Compound, System, Method, Remark, Computed change in the band gap on doping (between the host-like band edges) [eV]
"Se-doped BAs (F-43m, 5.7×10²⁰ cm⁻³, 1.56% of As sites substituted)", "neutral dopants in a periodic supercell, undoped r2SCAN lattice parameters, without SOC", HSE06 on r2SCAN geometries, this method missed its lab check, -0.039
4H-SiC (space group P6₃mc) in which O replaces 2.78% of the Si atoms (1.3×10²¹ cm⁻³), "periodic array of neutral dopants, hexagonal site beside 4 C, at the undoped r2SCAN lattice, site symmetry m, no SOC", LAK on r2SCAN geometries, "not checked against measurements; another form is close in energy, and other methods may prefer it; other states lie between the host-like edges", 0.097
"N-doped InAs (F-43m, 5.6×10²⁰ cm⁻³, 3.12% of As sites substituted)", "without spin-orbit coupling, r2SCAN+rVV10 cell size and shape kept as before doping, periodically spaced neutral dopants", r²SCAN, the same calculation in HSE06 missed its lab check; the doped cell's gap is inverted; the doped cell is a semimetal, -0.275
"Se-doped In2O3 (Ia-3, 9.5×10²⁰ cm⁻³, 2.08% of O sites substituted)", "neutral dopants in a periodic supercell, undoped r2SCAN lattice parameters, without SOC", r²SCAN, the same calculation in HSE06 missed its lab check; other states lie between the host-like edges, 0.108